Computed values

PET-OMAD-S (machine-learned potential) predicts that ScNbGa4 (space group F222) has a formation enthalpy of -0.31 eV atom⁻¹.
r2SCAN+SOC predicts that cubic titanium gallium carbide (Ti₂Ga₆C) (space group Fm3̄m) (remark: doubtful: it includes the strain energy of another functional's geometry) has a formation enthalpy of 0.28 eV atom⁻¹.
PET-OMAD-S (machine-learned potential) gives tetragonal ordered Mg₀.₅Zn₀.₅La₃ (space group P4/mmm) a formation enthalpy of -0.16 eV atom⁻¹.
MS2 gives monoclinic bismuth titanium molybdenum oxide (Bi₂TiMoO₈) (space group C2) (remark: doubtful: it includes the strain energy of another functional's geometry) a formation enthalpy of -1.93 eV atom⁻¹.
r2SCAN meta-GGA gives tetragonal lithium nickel copper oxide (Li₂NiCuO₄) (space group I4̄m2) (remark: doubtful: it includes the strain energy of another functional's geometry) a formation enthalpy of -1.40 eV atom⁻¹.
r2SCAN meta-GGA gives rhombohedral gadolinium gallium oxide (GdGa₃O₆) (space group R3) (remark: doubtful: it includes the strain energy of another functional's geometry) a formation enthalpy of -2.41 eV atom⁻¹.
DFT (PBE) gives Sc4YB2N7 (space group Cm) a formation enthalpy of -1.23 eV atom⁻¹.
MS2 predicts that Ti2TaVSi4 (space group Pmm2) (remark: doubtful: it includes the strain energy of another functional's geometry) has a formation enthalpy of -0.31 eV atom⁻¹.